Computed values

crystal; symmetry; method; result
Y4GeSe3; Cmmm; r2SCAN; band centre from the Fermi level (filled shells, Se 4p) -4.96 eV
Cs3Pa3ZrTe8; R-3m; r2SCAN+rVV10; "band centre from the Fermi level (filled shells, Zr 4d) -2.58 eV; electrons per atom (filled shells, Te 5s) 1.7; band centre from the Fermi level (filled shells, Te 5s) -11.51 eV; electrons per atom (filled shells, Te 5p) 4.5; band centre from the Fermi level (filled shells, Te 5p) -3.06 eV"
PdGe2Te4; R-3m; r2SCAN+rVV10; "band centre from the Fermi level (filled shells, Te 5s) -11.78 eV; electrons per atom (filled shells, Te 5p) 4.1; band centre from the Fermi level (filled shells, Te 5p) -3.43 eV"
Ho5Zr3Ni16As12; P-62m; r2SCAN; "band centre from the Fermi level (filled shells, As 4s) -12.46 eV; electrons per atom (filled shells, As 4p) 3.9; band centre from the Fermi level (filled shells, As 4p) -4.74 eV"
U2Mn2C3; C2/m; r2SCAN; band centre from the Fermi level (filled shells, C 2p) -3.80 eV
ordered La3GeSe1.5S0.5; C2/m; r2SCAN+rVV10; "band centre from the Fermi level (filled shells, Ge 4p) -1.35 eV; electrons per atom (filled shells, Se 4p) 4.5; band centre from the Fermi level (filled shells, Se 4p) -4.02 eV; electrons per atom (filled shells, S 3p) 4.6; band centre from the Fermi level (filled shells, S 3p) -4.41 eV"
Nb2PdSe2S4; C2/m; r2SCAN+rVV10; band centre from the Fermi level (filled shells, S 3p) -3.46 eV
Ba2GaZrTe5; Cmc21; r2SCAN+rVV10; "band centre from the Fermi level (filled shells, Zr 4d) -3.00 eV; electrons per atom (filled shells, Te 5s) 1.8; band centre from the Fermi level (filled shells, Te 5s) -11.60 eV; electrons per atom (filled shells, Te 5p) 4.8; band centre from the Fermi level (filled shells, Te 5p) -3.13 eV"